First-principles data

[r²SCAN] LaPtAlN (P4/nmm): electrons per atom (filled shells, La 5d) = 1.6, band centre from the Fermi level (filled shells, La 5d) = -3.07 eV, electrons per atom (filled shells, La 4f) = 0.2, band centre from the Fermi level (filled shells, La 4f) = -2.53 eV, electrons per atom (filled shells, Pt 5d) = 9.0, band centre from the Fermi level (filled shells, Pt 5d) = -3.95 eV
[r²SCAN] HoCoSi2 (Cmcm, no. 63): electrons per atom (filled shells, Ho 5d) = 2.3, band centre from the Fermi level (filled shells, Ho 5d) = -2.98 eV, electrons per atom (filled shells, Co 3d) = 8.1, band centre from the Fermi level (filled shells, Co 3d) = -1.77 eV, electrons per atom (filled shells, Si 3p) = 2.9, band centre from the Fermi level (filled shells, Si 3p) = -3.68 eV
[r²SCAN+rVV10] Ba7Bi3O2 (I4/mmm, no. 139): electrons per atom (filled shells, Ba 5p) = 5.9, band centre from the Fermi level (filled shells, Ba 5p) = -14.83 eV, electrons per atom (filled shells, Bi 6s) = 1.8, band centre from the Fermi level (filled shells, Bi 6s) = -10.89 eV, electrons per atom (filled shells, Bi 6p) = 4.8, band centre from the Fermi level (filled shells, Bi 6p) = -2.43 eV
[r²SCAN] Zr2NiSb (P21/m, no. 11): electrons per atom (filled shells, Sb 5p) = 3.7, band centre from the Fermi level (filled shells, Sb 5p) = -3.73 eV
[r²SCAN] Y4MnGe8 (Pmm2, no. 25): electrons per atom (filled shells, Ge 4p) = 2.8, band centre from the Fermi level (filled shells, Ge 4p) = -2.81 eV
[r²SCAN] TiFeAl (Cmcm, no. 63): electrons per atom (filled shells, Ti 3d) = 3.0, band centre from the Fermi level (filled shells, Ti 3d) = -1.70 eV, electrons per atom (filled shells, Fe 3d) = 6.8, band centre from the Fermi level (filled shells, Fe 3d) = -2.26 eV, electrons per atom (filled shells, Al 3p) = 2.6, band centre from the Fermi level (filled shells, Al 3p) = -3.06 eV
[r²SCAN] CaO (P63/mmc): electrons per atom (filled shells, O 2p) = 5.4, band centre from the valence band top (filled shells, O 2p) = -1.25 eV
[r²SCAN] TaNi12In3 (P4/mmm, no. 123): electrons per atom (filled shells, Ta 5d) = 4.1, band centre from the Fermi level (filled shells, Ta 5d) = -3.47 eV, electrons per atom (filled shells, Ni 3d) = 8.9, band centre from the Fermi level (filled shells, Ni 3d) = -1.81 eV, electrons per atom (filled shells, In 5s) = 1.3, band centre from the Fermi level (filled shells, In 5s) = -6.66 eV
[r²SCAN] MgNiCu14 (Amm2): electrons per atom (filled shells, Ni 3d) = 9.0, band centre from the Fermi level (filled shells, Ni 3d) = -1.49 eV, electrons per atom (filled shells, Cu 3d) = 9.8, band centre from the Fermi level (filled shells, Cu 3d) = -3.02 eV
[r²SCAN] Hf4PdC3 (R-3m, no. 166): electrons per atom (filled shells, Hf 5d) = 2.8, electrons per atom (filled shells, Pd 4d) = 9.2, band centre from the Fermi level (filled shells, Pd 4d) = -3.54 eV, electrons per atom (filled shells, C 2p) = 3.3, band centre from the Fermi level (filled shells, C 2p) = -3.41 eV
[r²SCAN+rVV10] TcHBrCl6 (P1): electrons per atom (filled shells, Cl 3p) = 5.3, band centre from the valence band top (filled shells, Cl 3p) = -2.66 eV
[r²SCAN] Sc6ZnAs2 (P-62m, no. 189): electrons per atom (filled shells, Sc 3d) = 2.0, band centre from the Fermi level (filled shells, Sc 3d) = -1.61 eV, electrons per atom (filled shells, Zn 3d) = 9.9, band centre from the Fermi level (filled shells, Zn 3d) = -7.21 eV, electrons per atom (filled shells, As 4s) = 1.6, band centre from the Fermi level (filled shells, As 4s) = -11.61 eV
[r²SCAN] Ra3HgGe2O8 (P-3m1, no. 164): electrons per atom (filled shells, Hg 5d) = 9.9, band centre from the valence band top (filled shells, Hg 5d) = -4.88 eV, electrons per atom (filled shells, Ge 4s) = 0.5, band centre from the valence band top (filled shells, Ge 4s) = -6.24 eV, electrons per atom (filled shells, Ge 4p) = 1.0, band centre from the valence band top (filled shells, Ge 4p) = -3.19 eV
[r²SCAN] Ce2Pt4BeSi3 (P-4m2): electrons per atom (filled shells, Si 3p) = 2.8, band centre from the Fermi level (filled shells, Si 3p) = -3.97 eV
[r²SCAN] Y2SiO4Se (Pbcm, no. 57): electrons per atom (filled shells, Y 4d) = 1.2, band centre from the valence band top (filled shells, Y 4d) = -4.64 eV, electrons per atom (filled shells, Si 3p) = 0.9, band centre from the valence band top (filled shells, Si 3p) = -6.90 eV, electrons per atom (filled shells, O 2p) = 5.0, band centre from the valence band top (filled shells, O 2p) = -5.31 eV
[r²SCAN] Mg3NiRh2Zn3 (P-62m): electrons per atom (filled shells, Ni 3d) = 9.1, band centre from the Fermi level (filled shells, Ni 3d) = -1.69 eV, electrons per atom (filled shells, Rh 4d) = 8.9, band centre from the Fermi level (filled shells, Rh 4d) = -2.06 eV, electrons per atom (filled shells, Zn 3d) = 10, band centre from the Fermi level (filled shells, Zn 3d) = -7.33 eV
[r²SCAN] Hf2Ir5Ge (Pbam, no. 55): electrons per atom (filled shells, Ge 4p) = 2.9, band centre from the Fermi level (filled shells, Ge 4p) = -4.95 eV
[r²SCAN] Li2NiPdCd2In2 (P-4m2, no. 115): electrons per atom (filled shells, In 5s) = 1.4, band centre from the Fermi level (filled shells, In 5s) = -5.95 eV, electrons per atom (filled shells, In 5p) = 2.9, band centre from the Fermi level (filled shells, In 5p) = -2.75 eV
[r²SCAN] MnPt3 (Cmmm, no. 65): electrons per atom (filled shells, Mn 3d) = 5.5, band centre from the Fermi level (filled shells, Mn 3d) = -3.19 eV, electrons per atom (filled shells, Pt 5d) = 9.0, band centre from the Fermi level (filled shells, Pt 5d) = -3.54 eV
[r²SCAN] La2MnIr3As4 (P-4m2, no. 115): electrons per atom (filled shells, La 5d) = 2.2, band centre from the Fermi level (filled shells, La 5d) = -2.93 eV, electrons per atom (filled shells, La 4f) = 0.2, band centre from the Fermi level (filled shells, La 4f) = -1.85 eV, electrons per atom (filled shells, Mn 3d) = 5.5, band centre from the Fermi level (filled shells, Mn 3d) = -3.26 eV
[r²SCAN] CaAu5Ge2 (Immm, no. 71): electrons per atom (filled shells, Au 5d) = 9.7, band centre from the Fermi level (filled shells, Au 5d) = -4.74 eV, electrons per atom (filled shells, Ge 4s) = 1.6, band centre from the Fermi level (filled shells, Ge 4s) = -8.97 eV, electrons per atom (filled shells, Ge 4p) = 3.2, band centre from the Fermi level (filled shells, Ge 4p) = -3.76 eV
[r²SCAN] MgZr3 (Pmmn): electrons per atom (filled shells, Zr 4d) = 3.3, band centre from the Fermi level (filled shells, Zr 4d) = -1.15 eV
[r²SCAN+rVV10] Na3PaSn2Se6 (C2/m): electrons per atom (filled shells, Se 4p) = 4.6, band centre from the valence band top (filled shells, Se 4p) = -2.46 eV
[r²SCAN+rVV10] TcH3C2O2Cl2 (P-1, no. 2): electrons per atom (filled shells, O 2p) = 4.6, band centre from the valence band top (filled shells, O 2p) = -4.66 eV, electrons per atom (filled shells, Cl 3p) = 5.4, band centre from the valence band top (filled shells, Cl 3p) = -2.26 eV